{"formula": "K2Sn2PSb", "sg": "P3m1", "xc": "GW (G0W0 from PBE)", "theoretical band gap [eV]": 0.42}
{"formula": "BaCrSTe", "sg": "Pmm2, no. 25", "xc": "r2SCAN meta-GGA", "theoretical band gap [eV]": 0.00}
{"formula": "Mg2STe", "sg": "R3m, no. 160", "xc": "DFT (PBEsol)", "density [g/cm³]": 3.140, "mean distance to the nearest neighbour [Å]": 2.535, "lattice constant a [Å]": 4.256, "lattice constant c [Å]": 21.07, "mean distance from the Mg site to its 4 nearest neighbours [Å]": 2.623}
{"formula": "CdZnO2", "sg": "P-4m2, no. 115", "case": "+1.5% strain applied along the [100] axis", "xc": "revPBE+D3", "energy relative to the unstrained cell [meV/atom]": 0.708, "uniaxial stress, positive in tension [GPa]": 0.849}
{"formula": "RuSi (ruthenium monosilicide)", "sg": "P6_3/mmc, no. 194", "case": "at 4.5 GPa", "xc": "r2SCAN meta-GGA", "remark": "doubtful", "mean Fermi velocity [10⁵ m/s]": 2.408}
{"formula": "Cd4Mn2Se3Te3", "sg": "Pm", "case": "-3.6% biaxial strain in the (001) plane", "xc": "DFT (PBE)", "lattice constant a [Å]": 7.465, "lattice constant b [Å]": 4.323, "lattice constant c [Å]": 11.23, "density [g/cm³]": 5.404, "mean distance to the nearest neighbour [Å]": 2.644, "shortest distance from Te to its first shell of neighbours [Å]": 2.704}
{"formula": "CrVAs2", "sg": "P-3m1, no. 164", "xc": "DFT (PBEsol)", "density of states within about 0.2 eV of the Fermi level [states/eV per atom]": 0.712, "mean Fermi velocity [10⁵ m/s]": 2.517, "spin polarisation near the Fermi level [%]": 2.27, "largest spin moment on one atom [μB]": 2.284}
{"formula": "In4GaAs2P3", "sg": "I-4m2, no. 119", "xc": "DFT (PBE)", "volume [Å³ per atom]": 26.5}